r²SCAN+rVV10 gives La2RhAs2 (space group P6_3/mmc) a unscreened plasma energy of free electrons of 2.83 eV, a least unscreened plasma energy over polarisations of 0.73 eV, a lowest plasmon of 13.28 eV, a sunlight absorbed by an opaque piece of 57 %, a daylight through a 10 nm film of 42 % and a width of hyperbolic range of 0.15 eV.
r2SCAN predicts that La5AuIn2 (space group Pbam) has a unscreened plasma energy of free electrons of 1.87 eV, a least unscreened plasma energy over polarisations of 1.70 eV, a lowest plasmon of 11.31 eV, a plasmonic quality −ε1/ε2 at 633 nm of 0.36, a sunlight absorbed by an opaque piece of 39 % and a daylight through a 10 nm film of 28 %.
r2SCAN predicts that Ag2Au8Al (space group C2/m) has a unscreened plasma energy of free electrons of 7.22 eV, a least unscreened plasma energy over polarisations of 6.54 eV, a plasmonic quality −ε1/ε2 at 633 nm of 3.1, a sunlight absorbed by an opaque piece of 20 %, a daylight through a 10 nm film of 52 % and a width of hyperbolic range of 0.00 eV.
r2SCAN gives Ru2ZrGa (space group P4/mmm) a unscreened plasma energy of free electrons of 4.83 eV, a least unscreened plasma energy over polarisations of 4.54 eV, a lowest plasmon of 15.93 eV, a sunlight absorbed by an opaque piece of 48 %, a daylight through a 10 nm film of 20 % and a width of hyperbolic range of 0.00 eV.